Simulation summary

When Mg7Cd [P-6m2] is calculated with DFT-r2SCAN, the bulk modulus is 43 GPa. When rhombohedral Br₆ScTi [No. 148] is calculated with DFT-PBEsol, the bulk modulus is 26 GPa. We ran PET-OMat-S (machine-learned potential) on tetragonal Co₃Fe₇Ni₃Pd [No. 99] and found that its bulk modulus is 167 GPa. When rhombohedral CGa₂Hf₂ [No. 166] is calculated with DFT-r2SCAN, the bulk modulus is 123 GPa. We ran DFT-r2SCAN on tetragonal Fe₂SnTi [No. 123] and found that its bulk modulus is 198 GPa. We ran DFT-r2SCAN on hexagonal Mg₃N₃P [No. 194] (lattice parameters set to Mg₃BN₃ values) and found that its bulk modulus is 128 GPa. When Al3SbAs2 [P-3m1] is calculated with PET-OMAD-S (machine-learned potential), the bulk modulus is 73 GPa. When trigonal Cr₂FeO₈Sr [No. 164] is calculated with PET-OMat-S (machine-learned potential), the bulk modulus is 59 GPa. When orthorhombic Mo₃Pt₅ [No. 65] is calculated with SevenNet-0 (machine-learned potential), the bulk modulus is 262 GPa. We ran PET-OMat-S (machine-learned potential) on orthorhombic CsNa₂P [No. 59] and found that its bulk modulus is 14 GPa. When monoclinic Ca₂Sc₃Se₆ [No. 12] (lattice parameters set to Ca₂Sc₃S₆ values) is calculated with DFT-PBEsol, the bulk modulus is 91 GPa. When monoclinic Cl₃LiSn [No. 6] is calculated with SOGGA, the bulk modulus is 14 GPa. When Y3Ga2SiGe [Cm] is calculated with DFT-HSE06, the bulk modulus is 80 GPa. When orthorhombic Pb₂SrTe₃ [No. 71] (lattice parameters set to SrSn₂Te₃ values) is calculated with DFT-PBEsol, the bulk modulus is 50 GPa. We ran PET-OMat-S (machine-learned potential) on hexagonal AsC₂CuMn₄ [No. 187] (lattice parameters set to Mn₄AuC₂As values) and found that its bulk modulus is 124 GPa. We ran MACE-MPA-0 (machine-learned potential) on tetragonal CrV₈ [No. 139] and found that its bulk modulus is 204 GPa. We ran PET-OMat-S (machine-learned potential) on trigonal GaIn₂N₃Ni₉ [No. 164] and found that its bulk modulus is 178 GPa. When rhombohedral ordered Cd₀.₂Hg₀.₄Zn₀.₄S [No. 160] is calculated with SevenNet-l3i5 (machine-learned potential), the bulk modulus is 56 GPa. When monoclinic ordered Cs₀.₅Rb₀.₅O [No. 15] is calculated with SevenNet-l3i5 (machine-learned potential), the bulk modulus is 25 GPa. We ran rev-vdW-DF2 on trigonal Br₆Li₂Ti [No. 162] and found that its bulk modulus is 17 GPa. We ran MACE-MPA-0 (machine-learned potential) on tetragonal GeNbNi [No. 129] and found that its bulk modulus is 180 GPa. We ran DFT-r2SCAN on cubic AgHfZn₂ [No. 225] (lattice parameters set to LaAgZn₂ values) and found that its bulk modulus is 27 GPa. When triclinic C₁₇H₁₀N₅O₈Te₄ [No. 2] is calculated with rVV10, the bulk modulus is 16 GPa. We ran DFT-r2SCAN on Sc3Pt2In [P4/mmm] (remark: doubtful: the k-mesh, or the interpolation on it, may be too coarse) and found that its bulk modulus is 70 GPa.